Compound  Space group  Case  Functional  Remark  Result
Sr₂Mg₁₇ (101̄0) surface  P6₃/mmc, No. 194  terminated by a half-occupied layer of Sr₂Mg₂ over 2 Mg  r²SCAN  -  work function 3.16 eV
YbNi₄Cd (100) surface  F4̄3m, No. 216  terminated by a half-occupied layer of Cd over 2 Ni  r²SCAN  -  Δz of surface Cd (positive away from the slab center) -0.07 Å
SrCaSi  Pnma, No. 62  silicon vacancy  r²SCAN with HSE06 band edges  further charges may be stable  unpaired-spin count for q = +2 0.00; unpaired-spin count for q = +1 1
Sb₂S₃  P1̄, No. 2  sulfur antisite on the antimony site, most favourable growth environment for this defect, position 2i, (x, y, z) = (0.06, 0.14, 0.15)  r²SCAN+rVV10 with HSE06 band edges  further charges may be stable  E_form at the VBM (q = +1) 0.48 eV; E_form at the VBM (q = 0) 1.69 eV; E_form at the VBM (q = -1) 2.76 eV
Sr3Sc2O6  I4/mmm  Cl on O's site, site 4e at 0 0 0.3, in the growth that favours it most  r²SCAN with HSE06 band edges  further charges may be stable  formation energy ΔEf with the Fermi level at the center of the bandgap 0.17 eV
HgBeS₂  Pna2₁, No. 33  lithium-for-mercury substitution  HSE  -  (1+/1-) level relative to the valence band maximum 0.53 eV; (1+/1-) level's depth below the conduction band minimum 2.04 eV
MgSnAsP  I2₁2₁2₁, No. 24  oxygen-for-arsenic substitution  HSE  -  (1+/0) level relative to the valence band maximum 0.61 eV; (1+/0) level's depth below the conduction band minimum 1.11 eV; (0/1-) level relative to the valence band maximum 0.93 eV; (0/1-) level's depth below the conduction band minimum 0.78 eV
Lu₂WO₆ (013) surface  P2/c, No. 13  terminated by a half-occupied layer of O over O  r²SCAN  -  energy of occupied surface states above the valence band maximum 0.55 eV; mean in-plane tensile surface stress 2.4 N/m
Si  -  complex of an aluminum substitutional and a gallium substitutional  r²SCAN  -  (0/1-) level relative to the valence band maximum 0.23 eV; (1-/2-) level relative to the valence band maximum 0.72 eV
Ba₂P₂S₆  P2₁/c, No. 14  barium vacancy, growth conditions giving the lowest defect formation energy  r²SCAN+rVV10 with HSE06 band edges  -  formation energy ΔEf with the Fermi level at the center of the bandgap 0.01 eV
MgTa₂N₄ (100) surface  Cmcm, No. 63  terminated by 0.5 N (out of MgTa₂N₄) over MgTa₂N₃.₅ (out of MgTa₂N₄) and MgTa₂N₄, from the bulk band edges  r²SCAN  -  valence band maximum below the vacuum level 6.24 eV
corundum (Al₂O₃)  -  complex of a zinc-for-aluminum substitution and the copper interstitial  PBE0  Zn_Al–Cu_i can rearrange into a lower defect  complex binding energy (> 0 is attractive) for (Zn_Al-Cuᵢ)[1+] from Zn_Al[1-] + Cuᵢ[2+] 1.14 eV; complex binding energy (> 0 is attractive) for (Zn_Al-Cuᵢ)[0] from Zn_Al[1-] + Cuᵢ[1+] 0.76 eV
Mg3TeO6  R3  interstitial O  r²SCAN with HSE06 band edges  -  no-phonon line energy for electron trapping by the defect in charge state +1 3.67 eV; reorganization energy for electron capture by the q = +1 defect 1.30 eV; average phonon energy for electron capture in charge state +1 62 meV; lower-bound estimate of the Huang–Rhys parameter S for electron trapping in charge state +1 20.9; classical CC-diagram barrier to nonradiative electron trapping by a defect of charge +1 1.08 eV; PL peak position for radiative electron capture by the +1 charge state 2.37 eV
TaNbC  C2/m  (100) surface, ending in TaNb over 2 C  r²SCAN  -  surface energy σ 2.88 J/m²
Ba2MgC6O6N6  R-3  (01-12) surface, ending in O (out of CO) over Ba, C (out of CO) and N, from the bulk band edges  r²SCAN  -  CBM depth below vacuum 1.69 eV
LaAg3P2S8  C2/c  S vacancy, site 8f at 0.13 0.05 0.02  r²SCAN with HSE06 band edges  further charges may be stable  unpaired-spin count for q = +2 0.00; unpaired-spin count for q = +1 1; unpaired-spin count for q = 0 0.00